First-principles data

NiAs-type titanium monoselenide; HSE06; density of states within about 0.2 eV of the Fermi level 0.355 states/eV per atom; mean Fermi velocity 2.999 10⁵ m/s
Pd$_5$CdSb (P4/mmm, tetragonal), on the lattice of Pd5InSb; HSE06; density of states within about 0.2 eV of the Fermi level 0.235 states/eV per atom
InGa2AlP2N2 (P2), +1% uniaxial strain along [010]; r²SCAN; density of states within about 0.2 eV of the Fermi level 0.053 states/eV per atom; energy relative to the unstrained cell 0.502 meV/atom; uniaxial stress, positive in tension 0.999 GPa
SrCa$_3$Ag$_4$ (P3m1, trigonal), on the lattice of SrCa3Cu4; PBEsol; density of states within about 0.2 eV of the Fermi level 0.634 states/eV per atom; elastic constant C11 40.76 GPa; elastic constant C12 45.74 GPa; elastic constant C13 48.83 GPa; elastic constant C33 39.83 GPa; elastic constant C44 13.96 GPa
palladium (Pd), -1.5% biaxial strain in the (111) plane; r²SCAN; density of states within about 0.2 eV of the Fermi level 2.090 states/eV per atom; mean Fermi velocity 3.008 10⁵ m/s; energy relative to the unstrained cell 5.230 meV/atom; mean in-plane stress, positive in tension -4.216 GPa
GeSiC (Ima2, orthorhombic); r²SCAN; density of states within about 0.2 eV of the Fermi level 0.366 states/eV per atom
TaW$_4$Cr$_4$ (I4/mmm, tetragonal); HSE06; density of states within about 0.2 eV of the Fermi level 0.380 states/eV per atom
Ti4VIn3 (I4/mmm), +2% uniaxial strain along [100]; LDA; density of states within about 0.2 eV of the Fermi level 0.654 states/eV per atom
Cu2S3 (R-3m); rVV10; density of states within about 0.2 eV of the Fermi level 0.668 states/eV per atom
Mo$_4$AlGeC$_2$ (P$\bar{6}$m2, hexagonal), on the lattice of Nb4AlGeC2; SCAN; density of states within about 0.2 eV of the Fermi level 0.572 states/eV per atom
hcp Ta (P63/mmc); PBEsol; density of states within about 0.2 eV of the Fermi level 1.287 states/eV per atom
Co$_3$Cu$_5$ (P4/mmm, tetragonal); PBEsol; density of states within about 0.2 eV of the Fermi level 0.866 states/eV per atom; spin polarisation near the Fermi level -63.21 %; largest spin moment on one atom 1.597 μB
Ag$_2$InSbSe$_4$ (I$\bar{4}$m2, tetragonal), +1% biaxial strain in the (001) plane, other dimensions held; r²SCAN; density of states within about 0.2 eV of the Fermi level 0.236 states/eV per atom; energy relative to the unstrained cell 2.342 meV/atom; mean in-plane stress, positive in tension 1.616 GPa
1T-vanadium disulfide (P$\bar{3}$m1, trigonal), at 3 GPa; SCAN+rVV10; density of states within about 0.2 eV of the Fermi level 0.679 states/eV per atom; mean Fermi velocity 3.381 10⁵ m/s
BaMnAs (P4/nmm, tetragonal), at 4.5 GPa; HSE06 (remark: doubtful: it relaxed to a cell whose proportions differ from the given one's by over 8%); density of states within about 0.2 eV of the Fermi level 0.357 states/eV per atom; spin polarisation near the Fermi level -88.65 %; shear modulus (Hill average) 12.85 GPa; Young's modulus (Hill average) 35.17 GPa; elastic constant C11 96.85 GPa; elastic constant C12 17.49 GPa
NiAs-type CrS (P63/mmc), on the lattice of TiS; r2SCAN+SOC; density of states within about 0.2 eV of the Fermi level 0.533 states/eV per atom; largest spin moment on one atom 3.498 μB; largest orbital moment on one atom, in size 0.013 μB; vs expt.: unstrained CrS (monoclinic, C2/c): ordered moment 3.4 μB (for Cr, neutron diffraction)